Calculated properties

1. bare Pd(111), surface Pd atom (bonded to 9 Pd, and to N of the adsorbate; 0.1 Å above the adsorbate-free surface's top heavy atom; one of 4 alike) beside the adsorbed product of the step N2H4 → NH2* + NH2* (N2H4 dissociates at its N-N bond), coverage 0.95 per nm²: RPBE ΔSCF on r²SCAN+rVV10 geometries (remark: the product may have lower forms) Pd 3d5/2 core-level binding energy (CLBE, Fermi-level reference, aligned to one measured peak) 335.51 eV, Pd 3d5/2 core-level shift with respect to the substrate line 0.43 eV